DFT results

[Cu(NH3)6]2+ in water, octahedral, one unpaired electron | B3LYP-D4/C-PCM with no outer waters | N-H bond length of the most positive H: 1.023 Å | zero-point energy: 591.0 kJ/mol | coordination number of Cu: 6
C3H4N2 molecule in water, singlet, protonated at ring N; ligand, in any protonation state: imidazole | B3LYP-D4/C-PCM with no outer waters | N-H bond length of the most positive H: 1.018 Å | zero-point energy: 186.9 kJ/mol
C3H7NO2 molecule in water, singlet, protonated at amine N; ligand, in any protonation state: β-alaninate | B3LYP-D4/C-PCM with no outer waters | N-H bond length of the most positive H: 1.027 Å | zero-point energy: 287.7 kJ/mol
CH4N2S molecule in water, singlet; ligand, in any protonation state: thiourea | B3LYP-D4/C-PCM with no outer waters | N-H bond length of the most positive H: 1.014 Å | zero-point energy: 157.9 kJ/mol
C5H8NO2⁻ in aqueous solution, singlet; ligand, in any protonation state: L-prolinate | B3LYP-D4/C-PCM with no outer waters | N-H bond length of the most positive H: 1.019 Å | zero-point energy: 343.4 kJ/mol
[Au(C3H4N2)(OH)](aq), linear, singlet, ligand bound by 1 ring N, protonated at ring N; ligand, in any protonation state: pyrazole | B3LYP-D4/C-PCM with no outer waters | N-H bond length of the most positive H: 1.019 Å | zero-point energy: 225.0 kJ/mol | coordination number of Au: 2
C6H8N3O2⁻ in aqueous solution, singlet, protonated at ring N; ligand, in any protonation state: L-histidinate | B3LYP-D4/C-PCM with no outer waters | N-H bond length of the most positive H: 1.027 Å | zero-point energy: 387.1 kJ/mol
aqueous C6H22N4⁴⁺, singlet, protonated at amine N ×4; ligand, in any protonation state: triethylenetetramine | B3LYP-D4/C-PCM with no outer waters | N-H bond length of the most positive H: 1.030 Å | zero-point energy: 840.7 kJ/mol